First-principles data

tetragonal La2MgFeO6 (#87)
functional: GGA-PBE
largest atomic magnetic moment: 1.56 Bohr magnetons
magnetization: 0.20 T
absolute spin polarisation at the Fermi level: 100 %
energy gain of the FM state over the most stable alternative spin configuration: 12 meV per magnetic atom

monoclinic Li5V3O8 (#5)
functional: r2SCAN+U
remark: the magnetic order is undecided
largest atomic magnetic moment: 1.36 Bohr magnetons
magnetization: 0.00 T
energy gain of the FM state over the most stable alternative spin configuration: -7 meV per magnetic atom

trigonal ordered CoBr1.5Cl0.5 (#156)
functional: r2SCAN+rVV10
largest atomic magnetic moment: 2.57 Bohr magnetons
magnetization: 0.00 T
energy gain of the FM state over the most stable alternative spin configuration: -7 meV per magnetic atom

orthorhombic EuCuSn2 (#63)
functional: r²SCAN
largest atomic magnetic moment: 6.88 Bohr magnetons
magnetization: 0.00 T
absolute spin polarisation at the Fermi level: 0.0 %
energy gain of the FM state over the most stable alternative spin configuration: -9 meV per magnetic atom

tetragonal KNaMnI4 (#81)
functional: r²SCAN
largest atomic magnetic moment: 4.45 Bohr magnetons
magnetization: 0.00 T
energy gain of the FM state over the most stable alternative spin configuration: 0.0 meV per magnetic atom

La2CoO2Se2 (P42/nmc)
functional: r²SCAN
largest atomic magnetic moment: 2.26 Bohr magnetons
magnetization: 0.00 T
energy gain of the FM state over the most stable alternative spin configuration: -106 meV per magnetic atom

Magnéli phase tetravanadium heptoxide
functional: r2SCAN+U
largest atomic magnetic moment: 1.32 Bohr magnetons

CuNiGa4S8 (P1)
functional: r²SCAN
largest atomic magnetic moment: 1.38 Bohr magnetons
energy gain of the FM state over the most stable alternative spin configuration: -23.5 meV per magnetic atom

orthorhombic EuCuSi (#62)
functional: r²SCAN
largest atomic magnetic moment: 6.67 Bohr magnetons
magnetization: 0.00 T
absolute spin polarisation at the Fermi level: 0.0 %
energy gain of the FM state over the most stable alternative spin configuration: -13 meV per magnetic atom

hexagonal GdGa2 (#191)
functional: r²SCAN
largest atomic magnetic moment: 7.17 Bohr magnetons
magnetization: 0.00 T
absolute spin polarisation at the Fermi level: 0.0 %
energy gain of the FM state over the most stable alternative spin configuration: -9 meV per magnetic atom

hexagonal EuBeSi (#194)
functional: r2SCAN+rVV10
largest atomic magnetic moment: 6.72 Bohr magnetons
magnetization: 1.41 T
absolute spin polarisation at the Fermi level: 94 %
energy gain of the FM state over the most stable alternative spin configuration: 78.8 meV per magnetic atom

orthorhombic Li2Mn4CdP4 (#25)
functional: r²SCAN
largest atomic magnetic moment: 3.81 Bohr magnetons
magnetization: 0.00 T
energy gain of the FM state over the most stable alternative spin configuration: -514 meV per magnetic atom

monoclinic CoMn(CO3)2 (#14)
functional: r²SCAN
largest atomic magnetic moment: 4.23 Bohr magnetons
magnetization: 0.00 T
energy gain of the FM state over the most stable alternative spin configuration: -19 meV per magnetic atom

Li3MnF5 (P21)
functional: GGA-PBE
largest atomic magnetic moment: 4.14 Bohr magnetons
magnetization: 0.00 T
energy gain of the FM state over the most stable alternative spin configuration: -38 meV per magnetic atom

orthorhombic ordered CrTa0.5Nb0.5O4 (#44)
functional: GGA-PBEsol
largest atomic magnetic moment: 2.24 Bohr magnetons
magnetization: 0.00 T
energy gain of the FM state over the most stable alternative spin configuration: -12 meV per magnetic atom

orthorhombic GdIrSi (#62)
functional: GGA-PBE
largest atomic magnetic moment: 6.97 Bohr magnetons
magnetization: 0.00 T
absolute spin polarisation at the Fermi level: 0.0 %
energy gain of the FM state over the most stable alternative spin configuration: -3 meV per magnetic atom

orthorhombic RaBaFeTeO6 (#66)
functional: r2SCAN+U
largest atomic magnetic moment: 3.41 Bohr magnetons
magnetization: 0.00 T
energy gain of the FM state over the most stable alternative spin configuration: -23 meV per magnetic atom

orthorhombic SrCdMn2O6 (#31)
functional: r2SCAN+U
largest atomic magnetic moment: 2.54 Bohr magnetons
magnetization: 0.00 T
energy gain of the FM state over the most stable alternative spin configuration: -9 meV per magnetic atom

orthorhombic CsFeSnTe3 (#69)
functional: r2SCAN+rVV10
largest atomic magnetic moment: 3.31 Bohr magnetons
magnetization: 0.00 T
absolute spin polarisation at the Fermi level: 0.0 %
energy gain of the FM state over the most stable alternative spin configuration: -247 meV per magnetic atom

tetragonal dirubidium chromium tetrachloride (#136)
functional: r2SCAN+rVV10
largest atomic magnetic moment: 3.32 Bohr magnetons
magnetization: 0.00 T
energy gain of the FM state over the most stable alternative spin configuration: 0.0 meV per magnetic atom
measured: Rb2CrCl4 (K2NiF4 type, I4/mmm): ordered moment = 3.8 μB (for Cr, 4.3 K, neutron scattering); Rb2CrCl4 (phase not stated): saturation magnetisation = 0.227 T

Ba2TaMoO6 (Cmcm)
functional: r²SCAN
largest atomic magnetic moment: 1.34 Bohr magnetons
magnetization: 0.00 T

Ti2AuH2 (I4/mmm)
functional: r²SCAN
largest atomic magnetic moment: 0.39 Bohr magnetons
magnetization: 0.30 T
absolute spin polarisation at the Fermi level: 18 %
energy gain of the FM state over the most stable alternative spin configuration: 7 meV per magnetic atom

SrFe4O7 (P312)
functional: r²SCAN
largest atomic magnetic moment: 3.86 Bohr magnetons
magnetization: 0.00 T
energy gain of the FM state over the most stable alternative spin configuration: -415 meV per magnetic atom

orthorhombic FeTi2S5 (#63)
functional: GGA-PBEsol
largest atomic magnetic moment: 1.76 Bohr magnetons
magnetization: 0.00 T
absolute spin polarisation at the Fermi level: 0.0 %
energy gain of the FM state over the most stable alternative spin configuration: -60 meV per magnetic atom

Mn2TeO6 (P21/c)
functional: r2SCAN+U
largest atomic magnetic moment: 3.37 Bohr magnetons
magnetization: 0.96 T
energy gain of the FM state over the most stable alternative spin configuration: 4 meV per magnetic atom

orthorhombic NaCoF4 (#43)
functional: r2SCAN+U
largest atomic magnetic moment: 3.07 Bohr magnetons
magnetization: 0.00 T
energy gain of the FM state over the most stable alternative spin configuration: -40.2 meV per magnetic atom

triclinic manganese(III) sulphate (#2)
functional: r2SCAN+U
largest atomic magnetic moment: 3.40 Bohr magnetons
magnetization: 0.00 T
energy gain of the FM state over the most stable alternative spin configuration: -3 meV per magnetic atom

monoclinic NaFe4VO8 (#12)
functional: r2SCAN+U
largest atomic magnetic moment: 3.95 Bohr magnetons
magnetization: 0.15 T
energy gain of the FM state over the most stable alternative spin configuration: -217 meV per magnetic atom

cubic Gd3PbN (#221)
functional: r²SCAN
largest atomic magnetic moment: 7.01 Bohr magnetons
magnetization: 0.00 T
absolute spin polarisation at the Fermi level: 0.0 %
energy gain of the FM state over the most stable alternative spin configuration: -1 meV per magnetic atom

Ba2SrCu3O6 (C2/m)
functional: HSE
largest atomic magnetic moment: 0.64 Bohr magnetons
magnetization: 0.00 T
energy gain of the FM state over the most stable alternative spin configuration: -978 meV per magnetic atom

triclinic Fe2V2O7 (#2)
functional: r²SCAN
largest atomic magnetic moment: 3.68 Bohr magnetons
magnetization: 0.83 T
absolute spin polarisation at the Fermi level: 100 %
energy gain of the FM state over the most stable alternative spin configuration: -25 meV per magnetic atom

trigonal Mn2Si (#164)
functional: GGA-PBE
largest atomic magnetic moment: 2.38 Bohr magnetons
magnetization: 0.02 T
absolute spin polarisation at the Fermi level: 69 %
energy gain of the FM state over the most stable alternative spin configuration: -295 meV per magnetic atom